DFT results

compound & method & Rh-C distance in the transition state (breaking bond) [Å] & magnitude of the transition state's imaginary frequency (rigid slab) [cm-1] & net Bader charge on the adsorbate in the transition state [e] & zero-point correction to the forward barrier [eV] \\
\hline
Rh–CO bond cleavage in adsorbed Rh(CO), giving Rh* + CO*, on Rh(211) & rev-vdW-DF2 & 2.53 & 118 & -0.16 & 0.00 \\